DFT results

Formula	Case	Functional	Remark	Result
amorphous SiO2 film surface with an areal OH density of 4.1/nm²	(cyclopentadienyl)indium adsorbed on a full inhibitor layer of (dimethylamino)trimethylsilane (bound by SiMe3(NMe2) + H* → SiC3H9* + C2H7N; 2.8 per nm²), 1.45 nm² cell, gas at 10 Pa	transition-state theory on optB88-vdW//r2SCAN+rVV10	not checked against measurements; one patch of a glass that a learned potential made; the slab has a lower form; with estimated vibrations	log10 of the equilibrium fractional coverage of the molecular (non-dissociated) precursor state at 250 °C, ignoring its reactions -7.3
a-Si3N4 surface bearing 4.3 NH2 groups and 4.3 NH groups per nm²	MoCl5 adsorbed on a full inhibitor layer of butanoic acid (bound by nPrCOOH + NH2* → C4H7O2* + NH3; 4.3 per nm²), less one molecule per cell,, 1.16 nm² cell, gas at 10 Pa	transition-state theory on rev-vdW-DF2//r2SCAN+rVV10	not checked against measurements; one patch of a glass that a learned potential made; the slab has a lower form; with estimated vibrations	log10 of the equilibrium fractional coverage of the molecular (non-dissociated) precursor state at 400 °C, ignoring its reactions -9.0